DFT results

When the (112̄0) facet of rhombohedral Li₅NCl₂ (R3̄m) (5.4 Å thick film) is calculated with r2SCAN+D3(BJ), the theoretical band gap is 1.93 eV.
When the (112̄0) facet of rhombohedral CrTiC₂ (R3̄m) (5.9 Å thick film) is calculated with DFT (LDA) (remark: doubtful), the work function is 4.38 eV.
We ran MACE-MPA-0 (machine-learned potential) on monoclinic PdNi₃Fe₄B₈ (Cm) and found that its formation energy is -0.23 eV/atom.
When the (010) facet of orthorhombic SnHfO₄ (Cmmm) (10.4 Å thick film) is calculated with DFT-PBE, the electron affinity is 5.75 eV.
We ran DFT-PBE on trigonal PtPdSbI (P3m1) and found that its lattice constant a is 4.233 Å, its lattice constant c is 5.947 Å, its density is 9.901 g/cm³, its mean distance to the nearest neighbour is 2.801 Å and its shortest distance between two atoms is 2.762 Å.
We ran DFT-r2SCAN on the (11-20) surface of In2GaPAs2 (P3m1) (4.2 Å film) and found that its ionization energy is 5.55 eV.
When rhombohedral SnTiCdMgO₆ (R3) is calculated with DFT-PBE, the mean electron effective mass is 0.47 m_e.
We ran DFT-PBEsol on triclinic Zn₁₂SeSTe₁₀ (P1) and found that its hole mass (harmonic mean over directions) is 0.211 m_e and its energy of mixing from Zn6SeTe5 and Zn6STe5 in the C2 structure is 0.205 meV/atom.
We ran r2SCAN+rVV10 on the (110) facet of rutile HfO₂ (13.8 Å thick film) and found that its ionization energy is 7.67 eV.
When Ti on the Nb site (Ti_Nb) in A15 PtNb₃ (1-in-24 replacement) is calculated with DFT-PBE, the density of states within about 0.4 eV of the Fermi level is 1.009 states/eV per atom.
When AlNbAs2Br2 (Pm) is calculated with HSE06@PBE, the theoretical band gap is 0.74 eV.
When tetragonal Ni₂LuB₂C (I4/mmm) is calculated with DFT-PBE, the volume is 10.6 Å³/atom.